Calculated properties

HSE06 predicts that an N vacancy near the heterointerface of Al₀.₅Ga₀.₅N grown pseudomorphically on GaN(0001) (4.2 Å into GaN from interface 1, Ga-face GaN (0001) / Al₀.₅Ga₀.₅N, 4-fold Ga coordination) (remark: one site in one model; this method missed its lab check) has an ε(+1/0) − E_VBM, Al₀.₅Ga₀.₅N of 3.54 eV, a (+1/0) charge transition level below the CBM of Al₀.₅Ga₀.₅N of 0.61 eV, an ε(0/-1) − E_VBM, GaN of 3.16 eV, a (0/-1) charge transition level below the CBM of GaN of 0.05 eV, an ε(0/-1) − E_VBM, Al₀.₅Ga₀.₅N of 3.60 eV and a (0/-1) charge transition level below the CBM of Al₀.₅Ga₀.₅N of 0.55 eV.